DFT results

With DFT-r2SCAN, we obtain for BaSi6N8 (Imm2) a magnetic moment of 0.00 μB per atom.
Calculations on MgYSb (I4/mmm) with r2SCAN+rVV10 yield a magnetic moment of 0.00 μB per atom.
With r2SCAN+rVV10, we obtain for InCd2AgS4 (Cm) a magnetic moment of 0.00 μB per atom.
With DFT-r2SCAN, we obtain for Al2InN3 (Cmc21) a magnetic moment of 0.00 μB per atom.